First-principles data

Formula	Symmetry	System	Functional	Remark	Result
CuPd12PtTaV	Immm	-	r2SCAN	-	density of states within about 0.4 eV of the Fermi level 0.809 states/eV per atom; energy of mixing from V2CuPtPd12 and Ta2CuPtPd12 in the I4/mmm structure 1.560 meV/atom
AsCuSr	P6_3/mmc	Sn dopant on an As site, 12.5% Sn substitution	PBEsol	-	density of states within about 0.4 eV of the Fermi level 0.173 states/eV per atom
MoNi4Si6W	Pm	-	HSE06	-	density of states within about 0.4 eV of the Fermi level 0.160 states/eV per atom
Au2La3Mg3Pd	P31m	neutral La-on-Mg antisite defect, supercell of 54 atoms	r2SCAN	-	density of states within about 0.4 eV of the Fermi level 0.816 states/eV per atom
BiC2Sc4Zn	P-6m2	Lu dopant on a Sc site (site 2 of 2), 1 out of 16	PBEsol	-	density of states within about 0.4 eV of the Fermi level 0.571 states/eV per atom
Al3Co2Si	Fd-3m	neutral Al-on-Si antisite defect, supercell of 24 atoms	HSE12s	-	density of states within about 0.4 eV of the Fermi level 0.177 states/eV per atom
Zr4CuGa	I422	-	r2SCAN	-	density of states within about 0.4 eV of the Fermi level 0.986 states/eV per atom
Ta2WRu	Fm-3m	-	r2SCAN	doubtful	density of states within about 0.4 eV of the Fermi level 0.373 states/eV per atom
GeS	Amm2	-	r2SCAN+rVV10	-	density of states within about 0.4 eV of the Fermi level 0.063 states/eV per atom
ZrTaMo2S8	P-6m2	-	rMS-RPBEl	-	density of states within about 0.4 eV of the Fermi level 0.284 states/eV per atom
AgBa2In7	C222	-	PBEsol	-	density of states within about 0.4 eV of the Fermi level 0.375 states/eV per atom
ScPt5Pd2	C2/m	Au substituting for Pt (next to 8 Pt and 4 Sc), 1 in 20	PBEsol	-	density of states within about 0.4 eV of the Fermi level 0.919 states/eV per atom